First-principles data

[DFT-PBEsol] rutile TiO2 with 1 Al_Ti and 1 H_i per 8-f.u. cell, lowest-energy config. found, (110) film strained to match SnO2, s.g. P1, ideal rutile axes a ≤ b, monodomain, 0 K, const. strain (remark: the same calculation in r2SCAN+rVV10 missed its lab check; the cell is polar, so this may be a frozen ferroelectric's response; undoped rutile TiO2 comes out much too soft): directionally averaged static relative permittivity εr = 55.4, out-of-plane static dielectric constant = 58.1, static dielectric constant along a = 56.9, static dielectric constant along b = 54.3, zero-frequency relative permittivity for E ∥ c = 54.9
[optB88-vdW on rev-vdW-DF2 geometries] Cu(111) (clean surface), ordered monolayer of the alkyne C12H5F17 (R-C≡CH → RCC* + ½ H2, R = 1H,1H,2H,2H-perfluorodecyl), molecules packed at 3.04 per nm², 1 to a cell (remark: not checked against measurements; noisy by about 0.05 eV): Φ_bare = 5.06 eV
[DFT-r2SCAN] W at the Σ13 (431)[-111] symmetric tilt grain boundary in bcc Mo, substituting for Mo, 0.99 solute atoms per nm² (remark: the solute's site lies off the boundary plane): minimum W-Mo distance = 2.66 Å, net Bader charge of the W solute atom = -0.17 e, increase in normal expansion over the pure, solute-free grain boundary = 0.00 Å
[B2GP-PLYP-D3(BJ)//ωB97X-D3(BJ)] the gas-phase dissociative ionization e⁻ + SiH(NH2)2 → Si(NH2)2⁺ + H + 2 e⁻ (remark: not checked against measurements): Eth (thermochemical, 0 K) = 9.83 eV
[CCSD(T)//ωB97X-D3(BJ)] gaseous WFCl3, name: trichlorofluorotungsten (remark: not checked against measurements; spin-contaminated): electron affinity at the fixed neutral geometry = 1.38 eV
[PBEsol (partly with r²SCAN force constants) + T-matrix and Boltzmann transport] ZnInGaO4 in R3m, No. 160, In-site Sn, orientationally averaged, ordered configuration, 1×10²⁰ cm⁻³ defects in the +1 charge state, without scattering by free carriers (remark: the same calculation in r2SCAN missed its lab check on dopants that give free carriers; the defect's scattering is probably a little low; the real, disordered material conducts heat much less well): phonon thermal conductivity at 200 K = 39.1 W/(m K), phonon thermal conductivity at 400 K = 15.9 W/(m K), phonon thermal conductivity at 600 K = 9.87 W/(m K)
[RPBE at r²SCAN's lattice] alpha-quartz SiO2 in P3221, No. 154, O-site C, C1-symmetric defect with net charge +2 (remark: further local modes may be missing): bond length r(C–O) in the defect centre = 1.280 Å
[CCSD(T)//ωB97X-D3(BJ)] metathesis reaction TiBr4 + SiH2Cl2 → TiHBr3 + SiHBrCl2 in the gas phase (remark: not checked against measurements): ΔH_rxn at 298 K = 93.4 kJ/mol
[r²SCAN with HSE06 band edges] 3C-SiC in F-43m, No. 216, C-site Ta, using elemental reference phases for the atomic chemical potentials (remark: not converged with the cell's size; not checked against measurements): formation energy for EF in the middle of the band gap = 8.09 eV, preferred defect charge q with the electron chemical potential at mid-gap = 1 e
[r²SCAN-D4//ωB97X-D3(BJ)] dissociative electron attachment to gas-phase IrF3(OH) yielding IrF2(OH)⁻ + F (remark: not checked against measurements): Eth (thermochemical, 0 K) = 1.83 eV
[ωB97M-V//r²SCAN+rVV10] (3-aminopropyl)triethoxysilane adsorbed on amorphous Si2N2O with 1.7 NH2, 3.4 OH and 3.4 NH per nm², associative (non-dissociative) adsorption at 0.85 nm⁻² (remark: not checked against measurements; one small patch, and a learned potential made the glass; the surface is metastable, as it has a lower form): adsorption energy, negative when adsorption is favourable = -1.47 eV
[r²SCAN+rVV10] Y/Nb co-substituted HfO2 (monoclinic, P21/c) with cation fractions of 6.25% and 6.25%, respectively, epitaxially strained to the (001) plane of the polar phase at +2% biaxial strain, in its own lowest-energy orientation, single Hf28Y2Nb2O64 SQS: calculated density = 9.563 g/cm³, effective infrared-active mode frequency = 338 cm^-1
[transition-state theory on r²SCAN+rVV10 (no better than guessing on published processes)] bare W(110) vs. a-SiO2 (4.1 OH/nm²), initial uptake of (cyclopentadienyl)tris(dimethylamido)hafnium after the inhibitor 3-hexyne (100 Pa; a layer with a one-molecule gap in each cell wherever it stays), precursor pressure of 10 Pa (remark: this method missed its lab check on sticking probabilities; first steps on ideal surfaces, not a film's selectivity; one patch of a glass that a learned potential made; the slab has a lower form; this approach missed its lab check on selectivity; uptake on W(110) is rough): log10(R_W(110)/R_SiO2) for uptake at 150 °C = -6.7, log10(R_W(110)/R_SiO2) for uptake at 250 °C = -7.5, log10(R_W(110)/R_SiO2) for uptake at 350 °C = -8.0
[optB88-vdW//r²SCAN+rVV10] bare (0001) face of ruthenium, reaction Ru(EtCp)2 → C14H17Ru* + H* (by C-H scission; Ru(EtCp)2 = bis(ethylcyclopentadienyl)ruthenium) at a full inhibitor layer of acetic acid (bound by AcOH → C2H3O2* + ½ H2; 7.6 per nm²), in-plane cell area 1.57 nm² (remark: not checked against measurements; from a constrained structure, not a true saddle; the inhibitors move aside, over an unknown barrier): transition-state energy relative to the separated reactants = 3.35 eV, reaction barrier from the adsorbed state = 3.98 eV, increase in TS energy caused by the inhibitor, relative to the uninhibited surface, each at its best site = 5.02 eV
[r²SCAN+rVV10] clean IrO2(110) with adsorbed SiCl4, associative (non-dissociative) adsorption at 0.83 nm⁻² (remark: the thin slab distorts; at best metastable, as a reacted form is lower in r2SCAN+rVV10): min. d(Cl–Ir), adsorbate Cl to surface Ir = 2.44 Å, largest Si-Cl bond length change upon adsorption = 0.052 Å
[ωB97M(2)//PBE0-D3(BJ)] gas-phase reaction [InH2I]2 → 2 InH2I (remark: not checked against measurements): dissociation enthalpy at 298 K = 111.1 kJ/mol
[PBEsol on HSE06 geometries] ZnO, oxygen–zinc divacancy, +1 charge state, S = 1/2, symmetry close to C1: integrated spin density summed over all O sites = 0.86 electrons, integrated spin density summed over all Zn sites = 0.14 electrons
[DFT-PBEsol] RhAl in Pm-3m, No. 221, paired Rh and Al vacancies (remark: the same calculation in r2SCAN missed its lab check on diffusion in compounds): migration barrier Em = 1.92 eV, activation enthalpy of diffusion, ΔHf + ΔHm, at stoichiometry and 300 °C = 4.00 eV, migration barrier Em (reference: lowest metastable intermediate on the minimum-energy path) = 1.77 eV
[LAK + defect scattering theory] NiSi2 in Fm-3m, No. 225, interstitial Ge atom (remark: not checked against measurements; the real crystal may never be dilute in its defects): dilute-limit defect resistivity per at.% = 11.2 μΩ cm per at.%
[RPBE on r²SCAN geometries] TaN in P-6m2, No. 187, neutral missing N atom (remark: not checked against measurements; may not be converged with the cell's size): E_f (N2 reference) = 4.18 eV
[ωB97M-V//ωB97X-D3(BJ)] gaseous BMe2(NMe3), name: dimethyl(trimethylamine)boron: energy change of the cation on relaxation from the neutral geometry = -0.92 eV
[DFT-r2SCAN] Mg2Ni3P in R-3m, r2SCAN structure: product of bulk resistivity and electron mean free path for current along a, with constant mean free path = 16.7 ×10⁻¹⁶ Ω m², product of bulk resistivity and electron mean free path for current along c, with constant mean free path = 5.99 ×10⁻¹⁶ Ω m², constant-mean-free-path ρλ (harmonic mean over the three principal axes) = 10.5 ×10⁻¹⁶ Ω m²
[ωB97M-V//ωB97X-D3(BJ)] gas-phase DI process e⁻ + SnCl3(NiPr2) → 2e⁻ + SnCl3⁺ + NiPr2 (remark: not checked against measurements): Eth (thermochemical, 0 K) = 11.22 eV
[transition-state theory on r²SCAN+rVV10] bare (0001) face of cobalt, reaction Zr(NMe2)4 → Zr(NMe2)3* + NMe2* (Zr(NMe2)4 = tetrakis(dimethylamido)zirconium), A = 0.84 nm², P = 10 Pa (remark: this method missed its lab check on sticking probabilities; crowded by its periodic images): log10 of the prefactor of the reaction from the adsorbed state in s⁻¹ at 250 °C = 13.1, lg(k/s⁻¹) for the reaction starting from the adsorbed state, 250 °C = 9.3
[DFT-PBEsol] tetragonal (P42/nmc) ZrO2 doped with 6.25 at.% Ti (cation basis), epitaxially strained to the (111) plane of the polar phase at +1% biaxial strain, in its own lowest-energy orientation, single Zr30Ti2O64 SQS (remark: not checked against measurements): shortest cell edge in the pseudocubic setting = 5.058 Å, bpc (apc ≤ bpc ≤ cpc) = 5.073 Å, longest cell edge in the pseudocubic setting = 5.210 Å
[HSE06-D3(BJ)//r²SCAN+rVV10] SrF2 surface with (111) orientation, reaction Sr(acac)2* → Sr vacancy + Sr(acac)2(g) at a top Sr atom (originally bonded to 7 F), 1.29 nm² slab cell (remark: not checked against measurements; crowded by its periodic images): energy to desorb the etch product = 5.05 eV
[rev-vdW-DF2//r²SCAN+rVV10] amorphous Al2O3 with 7.2 OH per nm², dicarbonyl(methylcyclopentadienyl)(nitrosyl)molybdenum adsorbed on a full inhibitor layer of acetylacetone (enol) (bound by Hacac + OH* → C5H7O2* + H2O; 3.6 per nm²), less one molecule per cell,, 1.11 nm² cell (remark: not checked against measurements; one patch of a glass that a learned potential made; the slab has a lower form): ΔE_ads for the molecularly adsorbed state (negative = stable) = -0.58 eV
[LC-ωPBE-D3(BJ)/SMD//B3LYP-D4] the aqueous cleavage of the Ga-O bond of Ga(OH)2(H2O)-OGa(OH)2(H2O) (a cluster model of Ga2O3) by HCl, 3 further explicit waters, etchant at 1 mol/L, its parts already together, a path on which the metal first binds the new group (remark: this method missed its lab check; the change with temperature is unreliable; the metal has fewer neighbors than in many solids, so may react far more easily than its film; the metal may hold too few waters; ωB97M-V's barriers on metals are below measured ones; forms with a further bridge, which can be much lower, were left out): base-10 logarithm of the per-bond Eyring rate in s⁻¹ at 80 °C and a pre-associated etchant concentration of 1 mol L⁻¹ = 8.3
[RPBE//r²SCAN+rVV10] bare (111) face of iridium, reaction Ru(tmm)(CO)3 → Ru(tmm)(CO)2* + CO* (Ru(tmm)(CO)3 = tricarbonyl(trimethylenemethane)ruthenium), in-plane cell area 1.02 nm² (remark: not checked against measurements): energy change from isolated reactants to adsorbed products, surface annealed = -1.67 eV
[RPBE on r²SCAN+rVV10 geometries] one Mn atom on free-standing graphene with a single C vacancy whose 3 rim atoms are replaced by N (remark: not checked against measurements; assumes that the spin changes freely; leaving the opening costs more): Eb for penetration through the sheet, from the landing site = 2.05 eV
[rev-vdW-DF2] substitutional P (Si site, 1.4 Å deep) in Si-terminated RhSi(011) (MnP prototype), c > a > b cell setting (remark: this method missed its lab check on pure metals): substitutional impurity formation energy (μ_P set by gaseous PH3 minus 3/2 H2, μ_Si by bulk solid Si) = -0.32 eV, segregation energy ΔE_seg referenced to a like site 4.2 Å beneath the surface (negative values favour this site) = -0.16 eV
[optB88-vdW//rev-vdW-DF2] reaction MoH2Cp2* + H* → MoH2(Cp)* + CpH* on Mo/N-terminated β-Mo2N(001) (remark: the same calculation in rev-vdW-DF2 missed its lab check; the saddle is only one stage's, and another may be higher; DFT didn't follow the whole path): transition-state energy relative to the separately adsorbed reactants = 1.45 eV